First-principles data

[GGA-PBE] AlBN2 in R3m: unit-cell edge length a = 2.866 Å, unit-cell edge length c = 14.06 Å